Simulation summary

crystal, system, functional, remark, smallest pseudocubic lattice constant [Å], bpc (apc ≤ bpc ≤ cpc) [Å], "max(apc, bpc, cpc) [Å]"
"HfO2 + 3.12 at.% Ba (cation basis), orthorhombic Pbca, antipolar, with 1.56% of O sites empty to balance the dopant charge", "in-plane cell vectors of the polar phase's (111) plane scaled by -1% biaxial strain, own orientation of lowest energy, one special quasi-random Hf31BaO63 cell", r2SCAN+rVV10, not checked against measurements, 4.987, 5.063, 5.227
"monoclinic (P21/c) ZrO2 with Ge on 12.5% of the cation sites, with the dopants clustered on neighbouring sites", "stress-free, Zr28Ge4O64 cell", PBEsol, not checked against measurements; the monoclinic phase is strongly distorted, 5.084, 5.102, 5.346
Hf0.5Zr0.5O2 in the tetragonal P42/nmc phase with 6.25% tellurium substitution on the cation sublattice, "fully relaxed Hf15Zr15Te2O64 supercell, one special quasi-random structure", r2SCAN, not checked against measurements, 5.104, 5.109, 5.253
monoclinic (P21/c) ZrO2 with Ba on 6.25% of the cation sites and compensating vacancies on 3.12% of the O sites, "clamped to the polar phase's (001) plane at -2% biaxial strain, in its own lowest orientation, one quasi-random Zr30Ba2O62 cell", r2SCAN, not checked against measurements, 4.971, 5.224, 5.407
charge-compensated Y-doped tetragonal Hf0.25Zr0.75O2 (P42/nmc) with Y on 12.5% of cation sites and vacancies on 3.12% of O sites, "fully relaxed Zr21Hf7Y4O62 supercell, one special quasi-random structure", r2SCAN, "not checked against measurements; the tetragonal cell is distorted, and is tetragonal only on average", 5.134, 5.136, 5.167
polar orthorhombic (Pca21) ZrO2 with Sr on 3.12% of the cation sites and compensating vacancies on 1.56% of the O sites, "in-plane cell vectors of the polar phase's (111) plane scaled by +3% biaxial strain, own orientation of lowest energy, one special quasi-random Zr31SrO63 cell", PBEsol, not checked against measurements, 5.121, 5.138, 5.325
"monoclinic HfO2 (P21/c) with Sc on 6.25% of its metal sites, 1.56% of its O sites vacant as charge compensation and an extra 1.56% vacant without it", "fully relaxed Hf30Sc2O62 supercell, one special quasi-random structure", HSE06, not checked against measurements, 5.130, 5.164, 5.295
"(La, Mo) co-doped monoclinic ZrO2 (P21/c) with 6.25% La and 3.12% Mo on the cation sites", "fully relaxed Zr29La2MoO64 supercell, one special quasi-random structure", r2SCAN+rVV10, not checked against measurements, 5.160, 5.265, 5.307
Ti-doped monoclinic ZrO2 (P21/c) with 6.25% of cation sites substituted, "in-plane cell vectors of the polar phase's (111) plane scaled by +2% biaxial strain, own orientation of lowest energy, one special quasi-random Zr30Ti2O64 cell", r2SCAN, not checked against measurements, 4.969, 5.147, 5.331
Sr-doped monoclinic HfO2 (P21/c) with Sr on 3.12% of cation sites and charge-compensating vacancies on 1.56% of O sites, "in-plane cell vectors of the polar phase's (001) plane scaled by +1% biaxial strain, own orientation of lowest energy, one special quasi-random Hf31SrO63 cell", r2SCAN+rVV10, not checked against measurements, 5.073, 5.221, 5.296
tetragonal (P42/nmc) HfO2 with Lu on 6.25% of the cation sites and Ta on 6.25% of the cation sites, "stress-free, one quasi-random Hf28Lu2Ta2O64 cell", LDA, "not checked against measurements; the tetragonal cell is distorted, and is tetragonal only on average", 5.007, 5.021, 5.098
Sc-doped monoclinic ZrO2 (P21/c) with Sc on 6.25% of cation sites and charge-compensating vacancies on 1.56% of O sites, "in-plane cell vectors of the polar phase's (001) plane scaled by +1% biaxial strain, own orientation of lowest energy, one special quasi-random Zr30Sc2O63 cell", LDA, not checked against measurements, 5.065, 5.201, 5.253
"(Sc, Mo) co-doped monoclinic ZrO2 (P21/c) with 6.25% Sc and 3.12% Mo on the cation sites", "fully relaxed Zr29Sc2MoO64 supercell, one special quasi-random structure", LDA, not checked against measurements, 5.073, 5.169, 5.230
"antipolar ZrO2 (orthorhombic, Pbca, No. 61) with cation-site occupancies of 12.5% Gd and 6.25% Si and a compensating O-site vacancy fraction of 3.12%", "fully relaxed Zr26Gd4Si2O62 supercell, one special quasi-random structure", r2SCAN+rVV10, not checked against measurements, 5.079, 5.132, 5.264
antipolar orthorhombic (Pbca) ZrO2 with Er on 6.25% of the cation sites and compensating vacancies on 1.56% of the O sites, "stress-free, one quasi-random Zr30Er2O63 cell", r2SCAN, not checked against measurements, 5.061, 5.125, 5.280
"gadolinium–silicon co-doped tetragonal ZrO2 (P42/nmc), on 6.25% and 3.12% of cation sites respectively, with 1.56% of O sites vacant as compensation", "fully relaxed Zr29Gd2SiO63 supercell, one special quasi-random structure", LDA, not checked against measurements, 5.054, 5.054, 5.094